Computed values

1. Pd3TeS3Se2 (space group P3m1): r2SCAN+D3(BJ) electronic DOS in a window of about ±0.2 eV centered on the Fermi energy 0.394 states/eV per atom
2. WIr7 (space group Fm-3m): PET-OMat-S (machine-learned potential) VRH shear modulus G 203.3 GPa, E_VRH 509.7 GPa, c11 548.3 GPa, c12 242.7 GPa, c44 246.2 GPa, Hill-averaged Poisson ratio 0.253
3. MgAgAlSe3 (space group Cm): HSE06 hybrid DFT lattice parameter a 13.78 Å, lattice constant b 4.062 Å, lattice parameter c 6.030 Å, density 4.327 g/cm³, average nearest-neighbor distance ⟨d_NN⟩ 2.451 Å, angle between the a and c axes of the conventional cell 115.8 °
4. CaN6 (space group Fddd), -2.4% biaxial strain in the (100) plane: HSE06 hybrid DFT first-shell Ca bond distance (max.) 2.615 Å, out-of-plane strain ε_⊥ for the (100) orientation 1.769 %
5. CaMgTi4O10 (space group Amm2): r2SCAN meta-GGA V/N 13.9 Å³/atom
6. Au5Al2 (space group I4/mmm), at 2.5 GPa: HSE06 hybrid DFT (remark: doubtful: it relaxed to a cell whose proportions differ from the given one's by over 8%) V/N 16.3 Å³/atom
7. AgZn2GaO4 (space group I-42m), at 16 GPa: HSEsol computed direct band gap 2.261 eV
8. copper aluminum sulfide (space group Pmn2_1): DFT (PBEsol) threshold energy for strong absorption (10 per micrometer) 2.374 eV, reflectance at 589 nm 27.61 %, n(589 nm) 3.177, k at 589 nm 0.329; vs expt.: CuAlS2 (chalcopyrite, I-42d): refractive index = 2.4
9. TaFeAgO6 (space group P312): r2SCAN meta-GGA V/N 11.5 Å³/atom
10. MgMnW2O8 (space group P2), spins up-up-down: B1WC largest on-site spin moment 4.447 Bohr magnetons, energy relative to the solution from a ferromagnetic initial guess -6.567 meV per Mn atom
11. Mg5Zn (space group Pmma): LDA (VWN) computed band gap 0.00 eV
12. Li7TaO6 (space group R3), +1% biaxial strain in the (10-10) plane, other dimensions held: DFT (PBEsol) directionally averaged hole effective mass (harmonic mean) 1.161 m_e, total energy per atom referenced to zero strain 0.947 meV atom⁻¹, average in-plane stress (tensile positive) 2.298 GPa
13. changchengite (IrBiS), -2.4% uniaxial strain along [001]: DD-r2SCANH computed direct band gap 1.560 eV
14. InGaCrAlO6 (space group R3), spins parallel: PBEsol+U V/N 10.1 Å³/atom
15. In3BP4 (space group Amm2), on the lattice of Ga3BP4: HSE06 hybrid DFT average nearest-neighbor distance ⟨d_NN⟩ 2.148 Å, average In-site bond length (4 nearest neighbors) 2.379 Å
16. Hf3Al (space group Pm-3n): HSE06 hybrid DFT v_L (polycrystal) 4.070 km s⁻¹, polycrystalline shear wave velocity 2.297 km s⁻¹, Debye temperature derived from elastic moduli 276.4 K
17. La2Cr2CSi2 (space group I4/mmm), at 2 GPa: PET-OMat-S (machine-learned potential) V/N 18.1 Å³/atom
18. TlAlPAs (space group Pmm2): DFT-LDA (remark: doubtful: it includes the strain energy of another functional's geometry) ΔE_f -0.14 eV per atom
19. Pd2CuSn (space group Pmmn): DFT (PBEsol) V/N 15.1 Å³/atom
20. CoNi3Ge2 (space group P3m1): PET-OMat-S (machine-learned potential) VRH shear modulus G 47.76 GPa, E_VRH 131.6 GPa, c11 281.6 GPa, c12 197.2 GPa, c13 101.8 GPa, c33 271.6 GPa
21. Cd2GeSe4 (space group Aem2): DFT-LDA electronic DOS in a window of about ±0.4 eV centered on the Fermi energy 0.105 states/eV per atom
22. Mg3BeZn2S6 (space group Cm): PET-OMAD-S (machine-learned potential) V/N 19.9 Å³/atom
23. MnPt3Ni4 (space group P4/mmm): PET-OMat-S (machine-learned potential) (remark: not the ground state) VRH shear modulus G 77.16 GPa, E_VRH 204.0 GPa, c11 321.5 GPa, c12 122.5 GPa, c13 157.2 GPa, c33 220.7 GPa
24. Cu5Zn4Ga (space group P4/mmm): HISS computed band gap 0.00 eV